Computed values

With LAK ΔSCF on r2SCAN geometries, we obtain for an In atom (with a share of the trapped electrons; neighbours O at 2.09, 2.20, 2.31 and 2.32 Å; nearest metal In at 2.89 Å; 2.71 Å from the defect) at interstitial H (charge -1; as a hydroxyl; nearest metals Ga at 2.5 Å, In at 2.7 Å, In at 2.9 Å, In at 2.9 Å and In at 2.9 Å) in amorphous In-Ga-Zn-O (In:Ga:Zn = 10:1:1) (remark: not checked against measurements; a learned potential made the glass; metals trap two of the electrons, and in HSE06 such forms are almost never as stable as charge +1; without the cell's charged background, about 0.2 eV higher per unit of positive charge) an In 3d XPS binding energy shift vs. the mean over In atoms in the defect-free film of -0.32 eV.